Computed values

Calculations on Sn-substituted GaAs (F-43m, Ga-site dopant fraction 6.25%, dopant concentration 1.4×10²¹ cm⁻³) (periodic dopants in charge state q = 0, undoped lattice parameters from r2SCAN, w/o SOC) with TASK on r2SCAN geometries (remark: not checked against measurements) yield a number of free electrons per dopant of 1.
With transition-state theory on HSE06-D3(BJ)//r2SCAN+rVV10, we obtain for the reaction Si-H* + aniline → Si-NHPh* + H2 on H-terminated 4H-SiC(0001) (one H per surface Si atom) (cell footprint 0.98 nm², gas pressure set to 10 Pa) (remark: not checked against measurements; on the hexagonally stacked one of this polytype's two terraces) a log10 of the rate constant of desorption of the gaseous product in s⁻¹ (250 °C) of 12.0.
With r²SCAN, we obtain for Mn substituting for Cu at the unstable stacking fault for 1/2[11̄0] slip on (110) in cubic Cu [No. 225] a Bader charge of Mn (on the site nearest the fault plane) of 0.71 e, a distance from Mn to its nearest atom (on the site nearest the fault plane) of 2.38 Å, a Bader charge of Mn (far from the fault) of 0.70 e, a distance from Mn to its nearest atom (far from the fault) of 2.558 Å and a relaxation volume (far from the fault) of 3.4 Å³.
With GGA-PBEsol, we obtain for atomic nitrogen adsorbed on the (110) surface of cubic Mo [No. 229] (unreconstructed vicinal (5 4 1̄) surface, steps along [11̄1], terrace width 11.5 Å, one N per 8.1 Å of step length, N at a step site coordinated to 2 terrace and 1 step-foot Mo atoms) a height above the unrelaxed step edge of -1.12 Å, an offset from the unrelaxed step edge towards the lower terrace of 3.06 Å and a shortest N-Mo distance of 1.94 Å.
Calculations on defect complex of an oxygen vacancy and an added hydrogen atom near the a-Al₂O₃/a-InGa₃Zn₂O₈ heterointerface (at a depth of 5.2 Å in amorphous Al₂O₃ from interface 1) with HSE (remark: one site in one model; a lower structure may be missing; the passivant doesn't stay bonded at the defect; not checked against measurements) yield a passivation reaction energy (negative if exothermic) exchanging atoms with H2 molecules (Fermi level at mid-gap of amorphous InGa3Zn2O8) of -1.71 eV.
With RPBE//rev-vdW-DF2, we obtain for adsorbed CH₃CH₂CH₃ on Si-terminated tetragonal MoSi₂(112) (remark: the same calculation in rev-vdW-DF2 missed its lab check) an adsorption energy (negative if bound) of 0.16 eV and a formation energy (against CH4(g) and H2(g)) of 1.76 eV.
Calculations on gaseous Fe(OAc)3 with ωB97M-V//PBE0-D3(BJ) yield a ground-state spin multiplicity of 6.
Calculations on the dissociation of adsorbed SiHCl into adsorbed SiCl and H on Co(0001) with harmonic transition-state theory on RPBE//rev-vdW-DF2 (remark: the path may rise further; only an estimate, as no saddle converged; further bonds break past the saddle) yield a log10 of the forward rate constant in s⁻¹ (200 °C) of 8.8, a log10 of the forward rate constant in s⁻¹ (300 °C) of 9.6, a log10 of the forward rate constant in s⁻¹ (400 °C) of 10.1 and a log10 of the backward rate constant in s⁻¹ (300 °C, per site at unit coverages) of 3.8.
With harmonic transition-state theory on RPBE//rev-vdW-DF2, we obtain for the reaction Ir(acac)3* → Ir(acac)2* + acac* on Ir(111) precovered with 1.2 acac per nm² (1.61 nm² cell, acac: acetylacetonate) (remark: the barrier may be far too high, as the path may not begin at the reactant's lowest pose; any barrier to entering the layer is left out; DFT didn't follow the whole path; may be too fast, as any rise to the separated fragments isn't counted) a log10 of the reaction probability per collision from the gas (300 °C, if the layer doesn't block it) of -46.1.
Calculations on the etch step *HfF5 + *O + HF(g) + H2O(g) → *HfF5-F + *O-H + H2O(g) (HF splitting its H-F bond over HfF5 and O, with H2O as the proton's relay) on amorphous HfO₂ surface with an F coverage of 6.7 nm⁻² (at a site where one Hf atom starts bonded to F at 1.89, F at 2.06, F at 2.09, F at 2.15, F at 2.16, O at 1.96 Å, 1.19 nm² cell) with HSE06-D3(BJ)//r2SCAN+rVV10 (remark: not checked against measurements; one patch of a glass that a learned potential made; one site of one small amorphous model; the surface is metastable, as it has a lower form) yield a co-adsorption energy of both molecules before reaction (negative if bound) of -1.84 eV, a reaction energy (from the separated reactants to the separated products) of -0.41 eV, a reaction energy (from the separated reactants to the separated products, at the best site found) of -0.72 eV and a reaction energy (from the separated reactants to the adsorbed products, before desorption) of -1.39 eV.
With HSE06 on r2SCAN geometries, we obtain for an In atom (neighbours O at 2.01, 2.14 and 2.23 Å; nearest metal Zn at 2.61 Å; 2.96 Å from the defect) with the most spin in its sphere at an O vacancy holding one H (charge 0; as H on metal; the missing O was bonded to 3 In and 1 Ga; nearest metals Ga at 1.9 Å, In at 2.6 Å, In at 2.6 Å, In at 3.2 Å and Ga at 3.2 Å) in low-density non-crystalline InGaZnO₄ (mass density 5.53 g/cm³) (remark: a learned potential made the glass; this form is never the stable one in HSE06) a net s spin on the atom (in its PAW sphere) of 0.172 electrons, a net p spin on the atom (in its PAW sphere) of 0.099 electrons and a net d spin on the atom (in its PAW sphere) of 0.003 electrons.
Calculations on NiCp2 adsorbed on bare CoSi2(111), ending in a Si-Co-Si trilayer (coverage 0.91 per nm², intact) with r2SCAN+rVV10 (remark: not checked against measurements; partly dissociated, with a bond stretched by over 18%) yield an adsorption energy (negative if bound) of -1.37 eV.
With r2SCAN+rVV10//rev-vdW-DF2, we obtain for H₂ on the Si-terminated IrSi(011) surface (axes b < a < c) (remark: the same calculation in rev-vdW-DF2 missed its lab check on binding energies) a harmonic free energy of adsorption at 10 Pa (200 °C) of 0.64 eV, a harmonic free energy of adsorption at 10 Pa (300 °C) of 0.78 eV and a harmonic free energy of adsorption at 10 Pa (400 °C) of 0.92 eV.
With PBEsol ΔSCF on r2SCAN geometries, we obtain for a Hf atom (bonded to 7 O at 2.00 to 2.30 Å; bonded to the added O; 2.7 Å into the monoclinic HfO2(010) from the electrode's outer plane) at interstitial O (1.5 Å into the monoclinic HfO2(010) from the electrode's outer plane) in a stack of monoclinic HfO2(010) between W(110) electrodes with 5.6 more O per nm² (remark: atoms' shifts narrowly missed their lab check; one small model of the interface; without the defect, a final state screened by an electron from the metal, up to 1 eV under the poorly screened one; a final state screened by an electron from the metal, up to 1 eV under the poorly screened one; the frozen core made Hf's shifts 21% too large in test molecules) a core-level Hf 4f binding-energy shift (relative to the same atom without the defect) of -0.04 eV, an initial-state part of the Hf 4f shift (relative to the same atom without the defect) of -0.17 eV and a final-state (screening) part of the Hf 4f shift (relative to the same atom without the defect) of 0.13 eV.
Calculations on the third transition state of the Si-O cleavage reaction in the aqueous etching of SiO₂ by H₃PO₄ (modeled with the SiF₃-OSi(OH)₃ cluster) (3 further explicit waters, etchant at 1 mol/L, associative path; at this point: H transfer) with ωB97M-V/SMD//B3LYP-D4 yield a Si-O Wiberg bond order (bond to the leaving group) of 0.41, an intrinsic atomic orbital charge on the central Si of 1.96 e and an intrinsic atomic orbital charge on the leaving O of -0.89 e.
Calculations on Rh_Si in zinc-blende SiGe [No. 216] (ordered alloy, lowest-energy configuration for each charge state) with HSE (remark: the same atoms are lower as another defect; the spin is unsure; not checked against measurements) yield a transition level above the valence band top at a hydrostatic volume change of -1.5% (0/-1) of 0.767 eV, a transition level above the valence band top at a hydrostatic volume change of +1.5% (0/-1) of 0.787 eV, a transition level above the valence band top at -2% biaxial strain in the (001) plane in the most favourable orientation (0/-1) of 0.572 eV, a transition level above the valence band top at +2% biaxial strain in the (001) plane in the most favourable orientation (0/-1) of 0.539 eV, a transition level above the valence band top at -1% strain under uniaxial stress along [110] in the most favourable orientation (0/-1) of 0.678 eV and a transition level above the valence band top at +1% strain under uniaxial stress along [110] in the most favourable orientation (0/-1) of 0.677 eV.
Calculations on a freestanding AlN thin film with (100) surfaces and 5 cation layers derived from the Fm-3m rocksalt structure (nothing adsorbed on either face) with one-shot HSE06 on r2SCAN+rVV10 orbitals and geometries (remark: not checked against measurements; the k-mesh can miss a band edge) yield an electron affinity (from the bulk band edge, mean of both faces) of -0.60 eV.
With B2GP-PLYP-D3(BJ)//ωB97X-D3(BJ), we obtain for gas-phase negative ion formation via e⁻ + RuO₂Br → RuO₂ + Br⁻ (remark: not checked against measurements) a thermochemical threshold energy at 0 K of -0.25 eV.
With r²SCAN, we obtain for cubic Ta [No. 229] (under hydrostatic tension) (remark: past the first instability in r2SCAN) a hydrostatic tensile stress (at 20% mean linear strain) of 38.0 GPa and a hydrostatic tensile stress (at 22% mean linear strain) of 37.2 GPa.
With one-shot HSE06 on r2SCAN+rVV10 orbitals and geometries, we obtain for a free-standing ZrO₂ slab (parent phase: monoclinic P21/c, orientation: (1̄01), cation layers: 8) (clean film held at -1.5% biaxial lattice strain) (remark: not checked against measurements) a surface energy (mean of both faces, relative to the equally strained crystal) of 1.3 J/m², an energy relative to the bulk monoclinic (P21/c) phase without strain of 367.2 meV per cation and an energy of the equally strained crystal that it was cut from relative to the bulk monoclinic (P21/c) phase without strain of 8.0 meV per cation.
Calculations on gaseous Al(OMe)3 (name: trimethoxoaluminium) with binary-encounter-Bethe (BEB) theory on Hartree-Fock orbitals with an ωB97M-V threshold (remark: not checked against measurements) yield an electron-impact ionization rate coefficient (Maxwellian electrons, kT = 2 eV) of 2.3e-16 m³/s, an electron-impact ionization rate coefficient (Maxwellian electrons, kT = 3 eV) of 2.1e-15 m³/s, an electron-impact ionization rate coefficient (Maxwellian electrons, kT = 5 eV) of 1.6e-14 m³/s and an electron-impact ionization rate coefficient (Maxwellian electrons, kT = 10 eV) of 9.1e-14 m³/s.
With GGA-PBEsol, we obtain for HfO₂ in the tetragonal P42/nmc structure with La replacing 6.25% of the cations, charge-balanced by vacancies on 1.56% of the O sites (ε_xx = ε_yy = +1% referred to the polar phase's (111) plane, this phase's own lowest-energy orientation, one SQS realization, Hf₃₀La₂O₆₃) (remark: the same calculation in r2SCAN+rVV10 missed its lab check; the tetragonal cell is distorted, and is tetragonal only on average) a mean static permittivity (at fixed strain) of 32.8, a static permittivity normal to the film (at fixed strain, with its fourfold axis at about 55° to the film's normal) of 28.3, a lowest principal static permittivity (at fixed strain) of 25.8, a middle principal static permittivity (at fixed strain) of 30.6 and a highest principal static permittivity (at fixed strain) of 42.1.
Calculations on the Ni adatom on Ni/Si-terminated fluorite NiSi2(110) (ideal truncation of the bulk crystal) with RPBE (remark: not checked against measurements; which defect holds an off-stoichiometry is unsure; this ideal face wouldn't be stable in equilibrium) yield an effective formation energy (against the bulk, stoichiometric crystal at 300 °C) of 1.04 eV.
Calculations on polar orthorhombic (Pca21) ZrO2 with Sm on 6.25% of the cation sites and compensating vacancies on 1.56% of the O sites (stress-free, one quasi-random Zr30Sm2O63 cell, uniform polarization reversal with oxygen crossing the cation planes, through Pbcm) with HSE06 on r2SCAN+rVV10 geometries (remark: 4f levels left out) yield a calculated band gap (at the transition state) of 4.7 eV.
With rev-vdW-DF2, we obtain for RhCl(PF₃)₂* + AlH₃* → Rh(PF₃)₂* + AlH₃Cl* on Rh(111) (remark: this method missed its lab check) an activation barrier from the separately adsorbed reactants of 0.34 eV.
With RPBE ΔSCF on r2SCAN+rVV10 geometries, we obtain for a surface Ru atom (bonded to O and 9 Ru, and to Zr of the adsorbate; 1.2 Å below the adsorbate-free surface's top heavy atom) beside intact adsorbed Zr(NMe2)4 on (2×2)-O/Ru(0001) (0.25 ML, hcp hollow) (coverage 0.99 × 10¹⁴ cm⁻²) (remark: its lab check passed, but had no case like this) a core-level Ru 3d5/2 binding energy (from the Fermi level, calibrated to one measured line) of 279.88 eV and a core-level Ru 3d5/2 binding-energy shift (relative to the substrate's own line) of -0.12 eV.
Calculations on monoclinic (P21/c) HfO2 with Zr on 50% of the cation sites, with the dopants filling adjacent cation planes in turn, normal to the polar phase's a axis (stress-free, Hf16Zr16O64 cell) with GGA-PBEsol (remark: not checked against measurements) yield a mean optical permittivity of 5.13.
With BEEF-vdW on rev-vdW-DF2 geometries, we obtain for an ordered monolayer of the aminosilane C6H17NSi (O-H* + R-SiMe2(NMe2) → O-SiMe2R* + HNMe2, R = ethyl) on α-cristobalite SiO₂(101) surface with 4.9 single silanol groups per nm² (molecules packed at 2.45 per nm², 2 to a cell) (remark: not checked against measurements) a reaction energy per molecule (from the uncoated surface and the gas, negative if favourable) of -1.07 eV.
With scalar-relativistic Hartree-Fock, we obtain for an isolated pair of neutral S and Ru atoms (lowest electronic state found, head-on collision, by centre-of-mass energy) (remark: not checked against measurements) a distance of closest approach (at 1 eV) of 1.782 Å, a distance of closest approach (at 3 eV) of 1.678 Å, a distance of closest approach (at 10 eV) of 1.492 Å, a distance of closest approach (at 30 eV) of 1.270 Å, a distance of closest approach (at 100 eV) of 1.012 Å and a distance of closest approach (at 300 eV) of 0.788 Å.
Calculations on the gas-phase dissociation Te(vinyl)Cl⁻ → Te(vinyl)⁻ + Cl with ωB97M-V//ωB97X-D3(BJ) (remark: not checked against measurements) yield a dissociation energy at 0 K of 2.31 eV.
Calculations on the initial uptake of RuO4 after the inhibitor CF3COOH (100 Pa; a layer with a one-molecule gap in each cell wherever it stays) on Ru(0001) (clean) vs. a-SiO₂ (4.1 OH nm⁻²) (precursor pressure of 10 Pa) with transition-state theory on rev-vdW-DF2//r2SCAN+rVV10 (no better than guessing on published processes) (remark: this method missed its lab check on sticking probabilities; first steps on ideal surfaces, not a film's selectivity; one patch of a glass that a learned potential made; the limits are for a further step that takes 1 s or no time; the slab has a lower form; this approach missed its lab check on selectivity) yield a lower limit of log10 of the uptake rate on Ru(0001) over that on SiO2 (150 °C) of -3.5 and a upper limit of log10 of the uptake rate on Ru(0001) over that on SiO2 (150 °C) of 9.0.
With r²SCAN, we obtain for C on O's site next to Ga on Al's site in alpha-Al2O3 [R-3c] (charge +2, C1 symmetry) a mean distance from C to 2 O neighbours (for the defect's C) of 1.536 Å and a net spin moment of 0 μB.